Calculated properties

r²SCAN predicts that an O atom (bonded to 1 In, 1 Ga and 1 Zn; 3.40 Å from the defect) at an O vacancy holding one H (charge +1; as H on metal; the missing O was bonded to 1 Ga and 2 Zn; nearest metals Ga at 1.5 Å, Zn at 2.0 Å, Zn at 2.6 Å, Ga at 2.9 Å and Ga at 2.9 Å) in amorphous InGaZnO4 cooled from the melt at 3 K/ps (remark: such values missed their lab check; a learned potential made the glass; includes a lasting rearrangement of the glass) has a ¹⁷O quadrupole coupling C_Q (eQV_zz/h) of -4.78 MHz and an asymmetry parameter of the nuclear quadrupole interaction of 0.75.